First-principles data

HSE run on FrCs3Cl4 (Cmmm) (remark: doubtful) finished: hole mass (harmonic mean over directions) = 1.831 m_e
r²SCAN run on Al3InSb4 (No. 8) finished: volume = 30.8 Å³ per atom
PET-MAD-S 1.6 (machine-learned potential) run on ZrCa6Se8 (No. 225), -2.25% biaxial strain parallel to (001), zero out-of-plane strain finished: lowest optical phonon at the zone centre (negative if imaginary) = 59.59 cm⁻¹
evGW@r²SCAN run on Al5ScN6 (No. 115), -1.6% isotropic strain within the (110) plane (remark: doubtful: the result may have an error that comes from the set-up or the analysis) finished: calculated smallest direct gap = 4.600 eV